Computed values

Task: estimate the optB88-vdW//rev-vdW-DF2 result for BH<sub>2</sub>F(a) → BHF(a) + H(a) on the Rh(211) facet (remark: the same calculation in rev-vdW-DF2 missed its lab check; further bonds break past the saddle; the top lies below the separated reactants or products).
Answer: barrier height from the adsorbed reactant to the transition state 0.04 eV and TS energy vs. gas-phase reactant -1.89 eV

Q: What does rev-vdW-DF2 give for the reaction CH3CC* → CH2CC* + H* on Mo/N-terminated β-Mo2N(001) (remark: this method missed its lab check)?
A: The barrier height from the adsorbed reactant to the transition state is 0.37 eV.

Q: What does rev-vdW-DF2 give for the reaction AlH(CH3)F* → AlHF* + CH3* on Al/Rh-terminated RhAl(110) (remark: this method missed its lab check)?
A: The barrier height from the adsorbed reactant to the transition state is 0.77 eV and the TS energy vs. gas-phase reactant is -1.95 eV.

Task: estimate the optB88-vdW//rev-vdW-DF2 result for CCHCHC(O)CHC(a) → CCHC(O)CHCC(a) + H(a) on the Mo(110) facet (remark: the same calculation in rev-vdW-DF2 missed its lab check).
Answer: barrier height from the adsorbed reactant to the transition state 0.93 eV

Q: What does rev-vdW-DF2 give for the breakup of surface-bound HfHN into an adsorbed HfN fragment and one hydrogen adatom on the hafnium/nitrogen-terminated (100) face of HfN (remark: this method missed its lab check; the program warned about an electronic state)?
A: The barrier height from the adsorbed reactant to the transition state is 0.78 eV.

Task: estimate the RPBE//rev-vdW-DF2 result for SiCl<sub>2</sub>F_ad → SiCl<sub>2</sub>_ad + F_ad on RhSi(011) (MnP-type, Si-terminated, axes b < a < c).
Answer: barrier height from the adsorbed reactant to the transition state 0.26 eV

Q: What does optB88-vdW//rev-vdW-DF2 give for CH<sub>3</sub>CH<sub>2</sub>CH<sub>2</sub>C* → CH<sub>3</sub>CH<sub>2</sub>CHC* + H* on Al/Sc-terminated Al<sub>3</sub>Sc(111) (remark: the same calculation in rev-vdW-DF2 missed its lab check)?
A: The barrier height from the adsorbed reactant to the transition state is 0.57 eV.

Q: What does optB88-vdW//rev-vdW-DF2 give for the CH<sub>3</sub>CH(CH<sub>3</sub>)NC(CH<sub>3</sub>)NC(CH<sub>2</sub>)CH<sub>3</sub>* → CH<sub>3</sub>C(CH<sub>2</sub>)NC(CH<sub>3</sub>)NC(CH<sub>3</sub>)CH<sub>3</sub>* + H* step on the Ni-terminated δ-Ni<sub>2</sub>Si(100) slab (axes b < a < c) (remark: the same calculation in rev-vdW-DF2 missed its lab check)?
A: The barrier height from the adsorbed reactant to the transition state is 1.07 eV.